When L21 TiFe2Sn (strained +1.8% in shear between [001] and [110]) is calculated with LDA (remark: without LO-TO splitting), the ω_max(Γ) is 280 1/cm.
We ran r2SCAN on YScNb2O8 (P2) (remark: doubtful) and found that its m_e* is 2.21 m_e.
When RbCdIrBr4Cl2 (C2) is calculated with MACE-MPA-0+D3(BJ) (machine-learned potential), the atomic volume is 32.4 Å3/atom.
When Ir2PdLi3 (Cmmm) is calculated with r2SCAN (remark: doubtful), the cell length b is 12.73 Å.